crystal; method; remark; result
amorphous Ga74Sn26 oxide; r²SCAN+rVV10; "a learned potential made the glass; this method failed its lab check; its conductivities tend to be low"; "Allen-Feldman thermal conductivity (100 K) 0.472 W/(m K); Allen-Feldman thermal conductivity (150 K) 0.639 W/(m K); Allen-Feldman thermal conductivity (200 K) 0.753 W/(m K); Allen-Feldman thermal conductivity (250 K) 0.833 W/(m K); Allen-Feldman thermal conductivity (400 K) 0.959 W/(m K); Allen-Feldman thermal conductivity (500 K) 0.997 W/(m K)"
a-Si0.3636N0.3766H0.2597 (2.3 g/cc); r²SCAN+rVV10; "a learned potential made the glass; this method failed its lab check; its conductivities tend to be low"; "Allen-Feldman thermal conductivity (100 K) 0.342 W/(m K); Allen-Feldman thermal conductivity (150 K) 0.520 W/(m K); Allen-Feldman thermal conductivity (200 K) 0.655 W/(m K); Allen-Feldman thermal conductivity (250 K) 0.759 W/(m K); Allen-Feldman thermal conductivity (400 K) 0.953 W/(m K); Allen-Feldman thermal conductivity (500 K) 1.02 W/(m K)"
a-Te44Se32Sb24; r²SCAN+rVV10; "a learned potential made the glass; this method failed its lab check; its conductivities tend to be low"; Allen-Feldman thermal conductivity (600 K) 0.154 W/(m K)
a-Zr0.9Ti0.1O2; r²SCAN+rVV10; "a learned potential made the glass; this method failed its lab check; its conductivities tend to be low"; Allen-Feldman thermal conductivity (600 K) 1.26 W/(m K)
a-Si0.36C0.43H0.21 (2.476 g/cc); r²SCAN+rVV10; "a learned potential made the glass; this method failed its lab check; its conductivities tend to be low"; Allen-Feldman thermal conductivity (600 K) 1.37 W/(m K)
a-Si0.95Zr0.05O1.38N0.41; r²SCAN+rVV10; "a learned potential made the glass; this method failed its lab check; its conductivities tend to be low"; "Allen-Feldman thermal conductivity (100 K) 0.432 W/(m K); Allen-Feldman thermal conductivity (150 K) 0.632 W/(m K); Allen-Feldman thermal conductivity (200 K) 0.776 W/(m K); Allen-Feldman thermal conductivity (250 K) 0.884 W/(m K); Allen-Feldman thermal conductivity (400 K) 1.08 W/(m K); Allen-Feldman thermal conductivity (500 K) 1.15 W/(m K)"
a-Sb48Te29Se23; r²SCAN+rVV10; "a learned potential made the glass; this method failed its lab check; its conductivities tend to be low"; Allen-Feldman thermal conductivity (600 K) 0.173 W/(m K)
a-SiO0.96N0.69; r²SCAN+rVV10; "a learned potential made the glass; the cells have voids; this method failed its lab check; its conductivities tend to be low"; Allen-Feldman thermal conductivity (600 K) 1.29 W/(m K)
a-Se61Sb17As11S11; r²SCAN+rVV10; "a learned potential made the glass; this method failed its lab check; its conductivities tend to be low"; "Allen-Feldman thermal conductivity (100 K) 0.137 W/(m K); Allen-Feldman thermal conductivity (150 K) 0.144 W/(m K); Allen-Feldman thermal conductivity (200 K) 0.147 W/(m K); Allen-Feldman thermal conductivity (250 K) 0.149 W/(m K); Allen-Feldman thermal conductivity (400 K) 0.150 W/(m K); Allen-Feldman thermal conductivity (500 K) 0.151 W/(m K)"
a-Te56S31As13; r²SCAN+rVV10; "a learned potential made the glass; this method failed its lab check; its conductivities tend to be low"; Allen-Feldman thermal conductivity (600 K) 0.141 W/(m K)
a-SnO2-ZnO-ZrO2-In2O3 (30.4 mol% ZnO, 11.5 mol% ZrO2 and 4.7 mol% In2O3, balance SnO2); r²SCAN+rVV10; "a learned potential made the glass; this method failed its lab check; its conductivities tend to be low"; Allen-Feldman thermal conductivity (600 K) 0.964 W/(m K)
amorphous Zn53In22Ga16Sn9 oxide; r²SCAN+rVV10; "a learned potential made the glass; this method failed its lab check; its conductivities tend to be low"; Allen-Feldman thermal conductivity (600 K) 0.869 W/(m K)
a-Se81Sb12Ge7; r²SCAN+rVV10; "a learned potential made the glass; this method failed its lab check; its conductivities tend to be low"; "Allen-Feldman thermal conductivity (100 K) 0.123 W/(m K); Allen-Feldman thermal conductivity (150 K) 0.129 W/(m K); Allen-Feldman thermal conductivity (200 K) 0.131 W/(m K); Allen-Feldman thermal conductivity (250 K) 0.132 W/(m K); Allen-Feldman thermal conductivity (400 K) 0.133 W/(m K); Allen-Feldman thermal conductivity (500 K) 0.134 W/(m K)"
a-Te46Se39Ge15; r²SCAN+rVV10; "a learned potential made the glass; this method failed its lab check; its conductivities tend to be low"; "Allen-Feldman thermal conductivity (100 K) 0.119 W/(m K); Allen-Feldman thermal conductivity (150 K) 0.123 W/(m K); Allen-Feldman thermal conductivity (200 K) 0.125 W/(m K); Allen-Feldman thermal conductivity (250 K) 0.126 W/(m K); Allen-Feldman thermal conductivity (400 K) 0.127 W/(m K); Allen-Feldman thermal conductivity (500 K) 0.127 W/(m K)"
a-Si0.62Al0.38O0.85N0.64; r²SCAN+rVV10; "a learned potential made the glass; this method failed its lab check; its conductivities tend to be low"; "Allen-Feldman thermal conductivity (100 K) 0.499 W/(m K); Allen-Feldman thermal conductivity (150 K) 0.782 W/(m K); Allen-Feldman thermal conductivity (200 K) 0.996 W/(m K); Allen-Feldman thermal conductivity (250 K) 1.15 W/(m K); Allen-Feldman thermal conductivity (400 K) 1.43 W/(m K); Allen-Feldman thermal conductivity (500 K) 1.53 W/(m K)"
a-Al2O3-GeO2-SiO2-B2O3 (22.8 mol% GeO2, 14.6 mol% SiO2 and 6.5 mol% B2O3, balance Al2O3); r²SCAN+rVV10; "a learned potential made the glass; this method failed its lab check; its conductivities tend to be low"; Allen-Feldman thermal conductivity (600 K) 1.40 W/(m K)